First-principles data

1. Sc-doped wurtzite AlN with Sc on 41.7% of cation sites, (0001) film at -3% biaxial strain, one quasi-random Al28Sc20N48 cell: DFT-LDA (remark: not checked against measurements) static permittivity perpendicular to c (at fixed strain) 9.97, static permittivity along c (at fixed strain) 12.54